| formula | space group | case | functional | remark | result |
|---|---|---|---|---|---|
| monoclinic Ga2O3 | - | carbon incorporated on the oxygen sublattice next to hydrogen at an interstitial site, 3-coordinate O site, mean O–Ga bond length 1.91 Å, spin-only moments 0 μB (charge +1) and 1 μB (charge 0), charge +1 in a higher-lying local minimum | DFT-HSE06 | a lower electronic state was found; one charge is never the lowest (negative U); such values missed their lab check | ΔE_rel at q = +1, initial geometry q = 0 2.57 eV |
| non-crystalline In–Ga–Zn oxide with [In]:[Ga]:[Zn] = 1:1:4 | - | O atom (neighbours Ga at 1.87 Å (which has 4 O), Ga at 1.91 Å (5 O), Zn at 2.02 Å (4 O)), defect-free, melt-quenched sample 6 | HSE06 ΔSCF on r2SCAN geometries | not checked against measurements; a learned potential made the glass | O 1s XPS binding energy shift vs. the mean over O atoms in the defect-free film 0.40 eV |
| cubic O3Y2 | - | nitrogen incorporated on the oxygen sublattice next to hydrogen at an interstitial site, charge -1, spin 1/2, about C1 symmetry, nucleus: O with 4 Y at 2.22 to 2.29 Å, 2.25 Å from the atom with the most spin | DFT-HSE06 | this charge is never the stable one | principal component of A(¹⁷O) with the smallest absolute value -10.4 MHz; intermediate-magnitude principal value of the ¹⁷O hyperfine tensor -10.8 MHz; ¹⁷O principal hyperfine coupling constant (largest in magnitude) -20.6 MHz; core correction A1c to the ¹⁷O Fermi-contact hyperfine coupling 2.02 MHz |
| post-reaction adduct of the vapor-phase protonolysis Al(N(CH3)2)3 + PH3 → Al(N(CH3)2)2(PH2) + HN(CH3)2 | - | singlet spin state | ωB97X-D3(BJ) | - | distance between the Al and N atoms whose bond is broken in the reaction 2.05 angstrom; MBO(Al–N) for the bond broken during the reaction 0.54; distance between the H and P atoms whose bond is broken in the reaction 3.24 angstrom; MBO(H–P) for the bond broken during the reaction 0.00; r_Al–P (bond formed during the reaction) 2.35 angstrom; aluminum-phosphorus bond order from Mayer analysis for the bond that the reaction forms 1.07 |
| non-crystalline In–Ga–Zn oxide with [In]:[Ga]:[Zn] = 2:1:3 | - | O atom (bonded to 3 In at 2.04 to 2.18 Å), defect-free, melt-quenched sample 3 | DFT-r2SCAN | such values missed their lab check; a learned potential made the glass | C_Q(¹⁷O) 5.09 MHz; quadrupole asymmetry parameter η 0.58 |
| H on NbSi2(10-12), Si-terminated and precovered with 9.8 H adatoms/nm² | - | surface cell area 1.53 nm² | r2SCAN+rVV10//rev-vdW-DF2 | the same calculation in rev-vdW-DF2 missed its lab check on clean surfaces | formation energy relative to H2(g) -0.32 eV; ΔE_ads relative to the clean surface (positive = weaker adsorption) 0.22 eV |
| Sn adatom at a close-packed Nb(110) step | - | - | r2SCAN+rVV10 | this method missed its lab check on metal adatoms; the slab's magnetism may be an artefact | adatom binding energy at the foot of the step, relative to the free atom (negative if bound) -5.315 eV |
| GaF3(01-12) (6-fold coordinated site) | - | reaction Ga* + 3 F* + 2 C2H6(g) → Ga vacancy + GaF(C2H5)2(g) + 2 HF(g) at a top Ga atom (originally bonded to 6 F), 2.01 nm² surface cell | HSE06-D3(BJ)//r2SCAN+rVV10 | r2SCAN+rVV10 missed its lab check on which materials etch | overall reaction energy, normalised to the number of atoms removed 5.66 eV |
| the reaction CH3C(CH)OH* → CH3C(CH)O* + H* on Ir(100) | - | - | RPBE//rev-vdW-DF2 | - | barrier height from the adsorbed reactant to the transition state 0.43 eV |
| zinc oxide (ZnO) | - | phosphorus incorporated on the oxygen sublattice, total spin moment of 0 μB in the +1 charge state and 1 μB in the 0 charge state | HISS | one charge is never the lowest (negative U); a lower electronic state was found; one vibration describes it poorly; such barriers missed their lab check, and real ones can be far lower | classical activation energy for electron capture at charge +1, from the CC diagram 0.38 eV |
| the reaction Ti(CH3)2Cp2* → Ti(CH2)(CH3)Cp2* + H* on Si-terminated C54-TiSi2(111) precovered with 8.8 Si per nm² | - | 1.82 nm² cell | RPBE//rev-vdW-DF2 | the search may have missed a lower arrangement of the layer; only an estimate, as no saddle converged | ETS relative to the gas-phase reactant 1.14 eV; ETS(covered) − ETS(clean), both relative to the gas phase -0.05 eV |
| bare monoclinic HfO2(001) | - | etch step Br2(g) → Br (on 1 Hf and 1 O) + Br (on 2 Hf), with the surface's Hf-O formed, and Hf-O parted (Br2 breaking its Br-Br bond), 1.06 nm² cell | ωB97M-V//r2SCAN+rVV10 | not checked against measurements; a higher saddle may lie on the way; the saddle covers only a later part of the step; the surface is metastable, as it has a lower form | activation energy from the adsorbed state 0.10 eV; saddle-point energy relative to the separated reactants -1.07 eV |
| OH adsorbed on α-cristobalite SiO2(101) with 4.9 OCH3 per nm² | - | coverage 0.61 per nm², intact | ωB97M-V//r2SCAN+rVV10 | not checked against measurements; at best metastable, as a reacted form is lower in r2SCAN+rVV10 | adsorption energy E_ads (negative = exothermic) 0.11 eV |
| inward hopping of F at the Al termination of NiAl(100) | - | 1.5 F atoms/nm², from the lowest-energy site within 2.15 Å below the surface to the lowest-energy site at a depth of 2.15–4.3 Å | rev-vdW-DF2 | not checked against measurements | ZPE-uncorrected overall barrier 1.02 eV; ZPE(TS) − ZPE(IS) 0 eV; frequency prefactor evaluated at 300 °C 3.4e+12 s⁻¹ |
| Si(100)-(2×1), with one H on each dimer atom | - | reaction Si-H* + GaMe3 → Si-Me* + GaHMe2 (ligand's swap with surface hydrogen), 1.18 nm² cell | transition-state theory on HSE06-D3(BJ)//r2SCAN+rVV10 | not checked against measurements | log10 of the barrier-crossing rate in s⁻¹ per vacant site from the gas phase at 100 °C and 1 Torr -8.7; log10 of the barrier-crossing rate in s⁻¹ per vacant site from the gas phase at 200 °C and 1 Torr -6.9; log10 of the barrier-crossing rate in s⁻¹ per vacant site from the gas phase at 300 °C and 1 Torr -5.7; log10 of the barrier-crossing rate in s⁻¹ per vacant site from the gas phase at 400 °C and 1 Torr -4.8; log10 of the rate constant (s⁻¹) for reaction from the adsorbed state at 100 °C -4.1; log10 of the rate constant (s⁻¹) for reaction from the adsorbed state at 200 °C -0.9 |
| bare AlN(10-10) | - | ordered monolayer of the amine C4H11N (R-NH2 → RNH2*, R = butyl), 2.59 molecules per nm², 2 per cell | rev-vdW-DF2 | not checked against measurements; protons moved, so the layer isn't quite the equation's product | grafting energy per molecule from the vapour onto the ungrafted surface (favourable when negative) -2.91 eV; reaction energy per unit area relative to the uncoated surface and gas-phase molecules (negative = favorable) -7.5 eV/nm² |
| monolayer of AlInTe3 adopting the α-In2Se3 structure, layer sequence Te–In–Te–Al–Te from top to bottom | - | reversed form (fourfold metal above) on the polar form's lattice, polar form being the one with its fourfold metal below | DFT (LDA) | not checked against measurements; the gap closes away from the polar form, so it's sensitive to the k-mesh | energy relative to the polar phase -65.70 meV per 5-atom cell |
| adsorbate-free Ru(0001) | - | band of the skeletal bend at N bonded to two C and two Ru (mixed with the antisymmetric Ru-N stretch of N bonded to two C and two Ru; skeletal bend at Ru bonded to N and 9 Ru; the lower in wavenumber of 2 such; one mode per cell) at the reacting site after the step Ti(NMe2)4 → Ti(NMe2)3* + NMe2*, cell area 1.0 nm² | DFT-PBEsol | such values missed their lab check in r2SCAN+rVV10; the product may have lower forms | harmonic frequency 403 1/cm |
| iridium silicide (IrSi) | Pnma, No. 62 | He(i) diffusion, fast direction [010], He kicking out Si, p_He = 1 bar, dilute-solution limit without compound formation | RPBE + harmonic transition-state theory on rescaled r2SCAN geometries and vibrations | not checked against measurements; the barrier within one plane is at rougher settings; one hop wasn't confirmed by a DFT saddle, so a barrier may be higher | log10 permeability in atoms/(m·s) at 100 °C -43.9; log10 permeability in atoms/(m·s) at 400 °C -17.2; log10 permeability in atoms/(m·s) at 800 °C -4.7 |
| clean (100) surface of germanium with p(2×2) ordering of buckled dimers | - | C atom (bonded to 3 H and C) of intact adsorbed Pt(MeCp)Me3, adsorbate coverage of 0.78 per nm² | PBEsol ΔSCF on r2SCAN+rVV10 geometries | its lab check passed, but had no case like this; partly dissociated, with a bond stretched by over 18%; at best metastable, as a reacted form is lower | C 1s core ionization energy (relative to the vacuum level of the surface with no adsorbate, calibrated using one experimental peak) 289.74 eV |
| amorphous GeSe2 | - | reaction Se-Se + CH3OH → Se-OCH3 + H-Se of one molecule with one Se-Se bond, at one 2.34 Å bond picked as typical, with the attacked Se bonded to 1 Se and 1 Ge, and the leaving Se to 1 Se and 1 Ge at an angle of 98° to the bond | transition-state theory on r2SCAN+rVV10 | not checked against measurements; a learned potential made the glass; other bonds change too; no tunnelling or back reaction | decadic logarithm of the kinetic prefactor in s⁻¹ with the zero-point vibrational term at 25 °C 14.2; decadic logarithm of the rate coefficient in s⁻¹ for a molecule in the site neighbouring the bond at 400 °C -4.6; decadic logarithm of the kinetic prefactor in s⁻¹ with the zero-point vibrational term at 400 °C 12.7; decadic logarithm of the rate coefficient in s⁻¹ for a molecule in the site neighbouring the bond at 900 °C 2.3; decadic logarithm of the kinetic prefactor in s⁻¹ with the zero-point vibrational term at 900 °C 12.2 |
| amorphous In-Ga-Zn oxide (In:Ga:Zn = 3:1:1) | - | O atom (of a hydroxyl; neighbours Ga at 1.88 Å (which has 4 O), Zn at 2.15 Å (5 O), In at 2.32 Å (6 O); H at 1.023 Å; 1.02 Å from the defect) at interstitial H (charge +1; as a hydroxyl; nearest metals In at 2.5 Å, Ga at 2.6 Å, Zn at 2.6 Å, In at 2.6 Å and In at 2.7 Å) | r2SCAN with a full core hole | such values missed their lab check; a learned potential made the glass | chemical shift of the O K absorption edge onset vs. the same atom with the defect absent 1.93 eV; change in oxygen K-edge X-ray absorption centroid energy from that of the same atom without the defect 1.60 eV |
| surface reaction N2(ad) → 2 N(ad) on Rh(211) with coadsorbed NH (9.4 nm⁻²) | - | surface cell area 1.07 nm² | rev-vdW-DF2 | this method missed its lab check on clean surfaces' barriers; the layer rearranges into a higher form than its reference, and a lower one may exist; the barrier may be too high, as the path starts above the reactants' lowest state | reverse reaction barrier with respect to separately adsorbed products 0.77 eV |
| amorphous oxide of In and Zn in the atomic ratio 1:3 | - | O atom (bonded to 2 In and 2 Zn; 3.67 Å from the defect) at interstitial H (charge -1; as H on metal; nearest metals Zn at 1.6 Å, Zn at 1.7 Å, Zn at 2.7 Å, In at 2.9 Å and Zn at 3.2 Å) | LAK on r2SCAN geometries | such values missed their lab check; a learned potential made the glass; usually not the lowest form at this charge; includes a lasting rearrangement of the glass | C_Q(¹⁷O) 1.44 MHz |
| the gas-phase reaction [BMe2(OAc)]2 → 2 BMe2(OAc) | - | - | ωB97M-V//PBE0-D3(BJ) | not checked against measurements | ΔG (298 K, 1 bar) 3 kJ mol⁻¹; ΔG (500 K, 1 bar) -37 kJ mol⁻¹; ΔG (700 K, 1 bar) -76 kJ mol⁻¹ |
| a Si vacancy near the interface of SiO2 on Si(111) | - | 4.0 Å into the Si from interface 1, at a site bonded to 4 Si, Fermi level at the VBM of Si, against Si | HISS | one site in one model; not checked against measurements | E_form(q = 0) 4.59 eV |
| surface reaction SiHCl3* → SiCl3* + H* on silicon-terminated NiSi2(111) precovered with 7.8 CO/nm² | - | surface cell area 1.15 nm² | harmonic transition-state theory on optB88-vdW//rev-vdW-DF2 | the same calculation in rev-vdW-DF2 missed its lab check on clean surfaces' barriers; the surface itself rearranges; the layer rearranges into a lower form than its reference; the layer has a lower arrangement that the search missed; counts from the reactant's rearranged layer; the top may be too high, as its layer is in a higher form than the reactant's; the layer is metastable; only an estimate, as no saddle converged; may be too fast, as any rise to the separated fragments isn't counted | log10 of the forward rate coefficient in s⁻¹ at 200 °C -10.8; log10 of the forward rate coefficient in s⁻¹ at 300 °C -6.9; log10 of the forward rate coefficient in s⁻¹ at 400 °C -4.1 |
| Si2N2O (amorphous, surface groups per nm²: 1.7 NH2, 3.4 OH, 3.4 NH) | - | etch step (*N)(*O)2Si(NH2) + HF(g) → (*N)(*O)2SiF + NH3(g) (HF replacing NH2), cleavage of the 1.71 Å bond of the Si initially coordinated by O at 1.63 and 1.64 Å and N at 1.71 and 1.72 Å, cell area 1.18 nm² | HSE06-D3(BJ)//r2SCAN+rVV10 | one patch of a glass that a learned potential made; one site of one small amorphous model; the surface is metastable, as it has a lower form | calculated gap between the highest occupied and lowest unoccupied levels of the thin slab before reaction, including surface states 5.19 eV; slab HOMO energy vs. vacuum before the reaction step -6.25 eV; slab conduction band minimum (CBM) including surface states, relative to vacuum, before reaction -1.06 eV; calculated Eg of the thin slab at the TS, surface states included 4.94 eV |
| 4H-SiC | P63mc | Be on Si's site next to Ge on Si's site, 4H polytype, charge -1, spin 1/2, on the hexagonal site of Si and the hexagonal site of Si, about C1 symmetry, nucleus: C with 1 Be at 1.83 Å, 2 Si at 1.84 Å and 1 Ge at 1.94 Å, 3.11 Å from the atom with the most spin | DFT-HSE06 | - | A(¹³C) principal value (smallest in magnitude) 13.6 MHz; intermediate-magnitude principal value of the ¹³C hyperfine tensor 13.8 MHz; largest-magnitude principal value of the ¹³C hyperfine tensor 39.5 MHz; core-polarization contribution to the ¹³C isotropic hyperfine coupling constant -9.35 MHz |
| rutile O2Ti | - | aluminum incorporated on the titanium sublattice, total spin moment of 2 μB in the +1 charge state and 1 μB in the 0 charge state | DD-r2SCAN | depends on the cell's size; such values missed their lab check | vertical emission energy for radiative capture of an electron by the defect in charge state +1 1.66 eV |
| missing O atom with 2 H atoms added, near the boundary of amorphous HfO2 on amorphous SiO2 | - | in the amorphous HfO2, 2.0 Å away from interface 1 | DFT-r2SCAN | one site in one model; a nearby site is lower; a lower state of another sort isn't counted; not checked against measurements | binding energy against dissociation into 2 free H atoms (positive = bound), with charge +1 conserved 4.26 eV |
| 2D NbOFCl of NbOI2 type with alternating Cl–F bridge order and metal pairing across Cl | - | coherent polarization reversal at fixed lattice | DFT-r2SCAN | not checked against measurements | polarization switching barrier 16.60 meV per 8-atom cell |